LDA on r2SCAN+rVV10 geometries run on short-circuited Cr(110)/wurtzite AlN(0001)/Cr(110) capacitor, 8 cation planes thick, bcc Cr strained to fit the film, abrupt single-domain model (remark: the same calculation in HSE06 missed its lab check) finished: n-type Schottky barrier with polarisation pointing away from the interface = 1.84 eV, electron Schottky barrier height with polarization pointing toward the interface = 2.55 eV, φBp at the interface where P points from the electrode into the film = 2.50 eV, Φp (P pointing toward the interface) = 1.80 eV
HSE06 hybrid DFT run on YAl3N4 in Cm, Fe on Al's site, an ordered alloy, on the 2a site with 4 N neighbours at a mean 1.96 Å (remark: less sure for a partly filled d or f shell; the host's gap may be too narrow; this method missed its lab check) finished: (0/-) CTL above the VBM = 2.31 eV, (0/-) CTL below the CBM = 1.43 eV
harmonic transition-state theory on optB88-vdW//rev-vdW-DF2 run on Ni(CH2CHCH2)2* → Ni(CH2CHCH2)(CH2CHCH)* + H* on Al/Ni-terminated NiAl(110) (remark: the same calculation in rev-vdW-DF2 missed its lab check on barriers) finished: log10(kf/s⁻¹) at 200 °C = 6.0, log10(kf/s⁻¹) at 300 °C = 7.3, log10(kf/s⁻¹) at 400 °C = 8.2, log10 kb (s⁻¹ per site, unit coverages) at 300 °C = 3.6, log10 of the reaction probability per gas-surface collision at 300 °C = -2.0
rev-vdW-DF2 run on CH3C(CH)NCHCH–NiSi(010) adsorption system (nickel/silicon surface termination, Miller indices in the b < a < c setting) finished: net Bader charge of the adsorbate = -2.07 e, ΔΦ upon adsorption (1 adsorbate per 1.16 nm²) = -0.72 eV, upper end of the adsorbate's harmonic vibrational spectrum = 3062 cm^-1
HSE06 on r2SCAN geometries run on underdense amorphous InGaZnO4 of density 5.24 g/cm³, Ga atom (bonded to 4 O; 3.77 Å from the defect) at an O vacancy holding one H (charge -1; as H on metal; the missing O was bonded to 2 Ga and 1 Zn; nearest metals Ga at 1.4 Å, Ga at 1.4 Å, Zn at 1.9 Å, Ga at 3.8 Å and In at 3.8 Å) (remark: such values missed their lab check; a learned potential made the glass; metals trap two of the electrons, and in HSE06 such forms are almost never as stable as charge +1) finished: ⁷¹Ga quadrupole coupling constant (C_Q) = -15.8 MHz
rev-vdW-DF2//r2SCAN+rVV10 run on Cl2 adsorbed at the fluorinated (10-10) face of wurtzite ZnO, 11.9 F per square nanometre, coverage 0.75 per nm², intact (remark: not checked against measurements; the surface is metastable, as it has a lower form) finished: adsorption energy, defined as E(adsorbate/surface) − E(surface) − E(free adsorbate) = -0.27 eV
rev-vdW-DF2 run on H-passivated Si(100)-2×1 surface made up of H–Si–Si–H dimers, band of the bend of CH bonded to two C and Ru (the 2nd highest in wavenumber of 6 such; one mode per cell) at the reacting site after the step Si-H* + RuCp2 → Si-Ru(C5H5)* + CpH, 1.2 nm² cell (remark: not checked against measurements; the product may have lower forms) finished: absolute IR intensity A per cell (E-field perpendicular to the surface) = 0.0 km/mol
r2SCAN on HSE06 geometries run on alpha-quartz SiO2 in P3221, interstitial C, charge -1, spin 1/2, about C1 symmetry, nucleus: O with 2 Si at 1.62 to 1.63 Å, 2.76 Å from the atom with the most spin (remark: in a test radical the isotropic part was over 25% off the all-electron value) finished: Fermi contact hyperfine coupling a_iso of ¹⁷O = -5.23 MHz, electron–nuclear dipolar coupling constant T for ¹⁷O (A∥ = A_iso + 2T) = -2.52 MHz
r2SCAN-D4//ωB97X-D3(BJ) run on gaseous HfCl4(OMe2), name: tetrachloro(dimethyl ether)hafnium (remark: not checked against measurements) finished: vertical ionization potential = 10.15 eV, adiabatic IP = 9.59 eV, EA_v = 0.37 eV, EA_ad = 0.68 eV, first VDE of the corresponding monoanion = 1.50 eV
detailed balance with unit sticking on optB88-vdW//rev-vdW-DF2 run on Al/Ir-terminated IrAl(110) with adsorbed Al(CH3)Cl2 (remark: the same calculation in rev-vdW-DF2 missed its lab check on binding energies) finished: base-10 logarithm of the desorption rate constant in s⁻¹ at 200 °C = -2.6, base-10 logarithm of the desorption rate constant in s⁻¹ at 300 °C = 0.8, base-10 logarithm of the desorption rate constant in s⁻¹ at 400 °C = 3.2
scalar-relativistic Hartree-Fock run on isolated neutral F–F atom pair, lowest electronic state found, head-on collision, by centre-of-mass energy (remark: not checked against measurements) finished: minimum internuclear distance at a collision energy of 3 eV = 1.135 Å, minimum internuclear distance at a collision energy of 10 eV = 0.964 Å, minimum internuclear distance at a collision energy of 30 eV = 0.802 Å, minimum internuclear distance at a collision energy of 100 eV = 0.616 Å, minimum internuclear distance at a collision energy of 300 eV = 0.448 Å, minimum internuclear distance at a collision energy of 1000 eV = 0.2805 Å
PW6B95-D3(BJ)//ωB97X-D3(BJ) run on gas-phase reaction RuO4 + Si(OSiH3)3 → RuO3 + Si(O)(OSiH3)3, second reactant: a molecular model of an E′ centre, which is a threefold Si with an unpaired electron; surface modeled: silica (remark: not checked against measurements; the pair has a much lower bound form, so the molecule may stay on the site instead) finished: ΔrH(298 K) = -136.7 kJ/mol
CCSD(T)//ωB97X-D3(BJ) run on Cl⁻ + RuH⁺ ion-pair channel of gas-phase RuHCl under electron impact (remark: not checked against measurements; a ground state's spin is unsure) finished: Eth (thermochemical, 0 K) = 8.17 eV
RPBE//rev-vdW-DF2 run on ligand-dissociation step Ru(cyclo[CCH2CH2CHCHCH2CH2CH])(CH2CHCH2)2* ⟶ Ru(CH2CHCH2)2* + cyclo[CCH2CH2CHCHCH2CH2CH]* at the Ru(0001) surface (remark: the barrier may be far too high, as the path may not begin at the reactant's lowest pose) finished: activation barrier relative to the adsorbed reactant = 0.80 eV
r2SCAN+rVV10 run on HF/β-Si3N4(10-10) adsorption system with site densities of 4.5 per nm² for NH2 and 4.5 per nm² for NH, coverage 0.76 per nm², intact finished: net Bader charge of the adsorbate = -0.13 e, vacuum level shift upon adsorption = 0.10 eV
r2SCAN on r2SCAN+rVV10 geometries run on freestanding Hf0.5Zr0.5O2 membrane with (001) faces and 12 cation layers, derived from the polar oIII polymorph (Pca2_1), polar axis c, Hf and Zr in alternate planes, with 1 × (F⁻ added on the positive face and O replaced by F on the negative face) per 26 Å² cell (remark: not checked against measurements) finished: E_surf (mean of both faces, relative to the crystal and free HF and H2O at 0 K) = 1.07 J/m², ΔE vs. bulk m-phase (P21/c) and free HF and H2O at 0 K = 202.0 meV per cation, E(parent bulk) − E(monoclinic P21/c bulk) = 55.3 meV per cation, vacuum level difference between the polar faces (positive minus negative) = -0.48 eV